Calculated properties

- scandium and phosphorus co-doped Hf0.5Zr0.5O2, monoclinic P21/c polymorph, 9.38% and 9.38% of cation sites respectively, σ = 0, single SQS configuration, Hf13Zr13Sc3P3O64: r²SCAN+rVV10 mean Born effective charge on Sc atoms 3.90 e, mean Born effective charge on Hf atoms 5.14 e, mean Born effective charge on Zr atoms 5.22 e, mean Born effective charge on P atoms 4.08 e, mean Born effective charge on O atoms -2.48 e